Calculated properties

ZrW2Cr2MoN6 (P312) / DFT-r2SCAN (remark: doubtful: it includes the strain energy of another functional's geometry) / mixing energy relative to ZrW2Mo3N6 and ZrW2Cr3N6 in the P312 structure: 102.1 meV atom⁻¹